First-principles data

formula, symmetry, functional, remark, formation energy [eV atom⁻¹]
monoclinic SnPb₂MgTe₄, P2/m, TPSS, doubtful: it includes the strain energy of another functional's geometry, -0.5
orthorhombic ZnMg₃Se₄, Cmmm, GGA-PBEsol, -, -1.0
monoclinic InAlGa₄As₂Sb₄, C2, r²SCAN, -, -0.3
W2CuAl, Pmmm, BEEF-vdW, -, 0.2
tetragonal GaZnTiHf, I4̄m2, LDA, -, -0.4
Cs2Li2SeTe, P4mm, MS-PBEl, -, -1.1
tetragonal HgNa₂SiS₄, I4̄2m, LDA, -, -0.9
trigonal PbNa₂Cl₆, P3̄m1, optB86b-vdW, doubtful: it relaxed to a cell whose proportions differ from the given one's by over 8%, -1.3